[scalar-relativistic MP2] isolated system of one neutral neon atom and one neutral potassium atom, lowest electronic state found, relative to the separated-atom limit (remark: not checked against measurements): interaction energy ΔE_int at 0.9 Å = 70.41 eV, interaction energy ΔE_int at 1 Å = 49.49 eV, interaction energy ΔE_int at 1.1 Å = 35.75 eV, interaction energy ΔE_int at 1.2 Å = 25.69 eV, interaction energy ΔE_int at 1.3 Å = 18.07 eV, interaction energy ΔE_int at 1.4 Å = 12.46 eV
[scalar-relativistic CCSD(T)] system of two uncharged N atoms in free space, lowest electronic state found, relative to the separated-atom limit (remark: not checked against measurements): interaction energy ΔE_int at 0.25 Å = 761.1 eV, interaction energy ΔE_int at 0.35 Å = 374.7 eV, interaction energy ΔE_int at 0.4 Å = 274.8 eV, interaction energy ΔE_int at 0.45 Å = 197.9 eV, interaction energy ΔE_int at 0.5 Å = 139.2 eV, interaction energy ΔE_int at 0.6 Å = 64.03 eV
[scalar-relativistic ωB97M-V] isolated system of one neutral beryllium atom and one neutral zinc atom, lowest electronic state found, relative to the separated-atom limit (remark: not checked against measurements): interaction energy ΔE_int at 0.35 Å = 682.9 eV, interaction energy ΔE_int at 0.4 Å = 493.0 eV, interaction energy ΔE_int at 0.45 Å = 365.6 eV, interaction energy ΔE_int at 0.5 Å = 274.2 eV, interaction energy ΔE_int at 0.6 Å = 156.0 eV, interaction energy ΔE_int at 0.7 Å = 91.15 eV
[scalar-relativistic PBE0] an isolated pair of neutral Os and Pt atoms, lowest electronic state found, relative to the separate atoms (remark: not checked against measurements; lacks spin-orbit coupling, which matters here): interaction energy ΔE_int at 1.1 Å = 188.4 eV, interaction energy ΔE_int at 1.2 Å = 114.8 eV, interaction energy ΔE_int at 1.3 Å = 69.28 eV, interaction energy ΔE_int at 1.4 Å = 41.24 eV, interaction energy ΔE_int at 1.5 Å = 23.97 eV, interaction energy ΔE_int at 1.6 Å = 13.36 eV